Q: What does DFT (PBEsol) give for Pb2CdSSe2 (Imm2) (remark: doubtful: the gap is so narrow that the bands may be inverted)?
A: The electron effective mass is 0.17 m_0.

Q: What does DFT (PBEsol) give for lithium thiogallate (I-42d)?
A: The electron effective mass is 0.33 m_0.

Task: estimate the LAK result for BrClLi4O (Cmcm).
Answer: electron effective mass 0.56 m_0

Q: What does optPBE-vdW give for Al2Br6Pb (R3) (remark: doubtful)?
A: The electron effective mass is 2.14 m_0.

Q: What does r²SCAN+D3(BJ)-ATM give for an ultrathin sheet of SSeZr (Pmn21) (2 layers)?
A: The electron effective mass is 0.71 m_0.

Q: What does MS1 give for AgBr4ClPb2 (C2/m)?
A: The electron effective mass is 0.40 m_0.

Task: estimate the DFT (PBEsol) result for BiS9SbSi3 (P63).
Answer: electron effective mass 0.74 m_0

Task: estimate the r2SCAN meta-GGA result for AsCa4Cd2P3Zn2 (Pm).
Answer: electron effective mass 0.36 m_0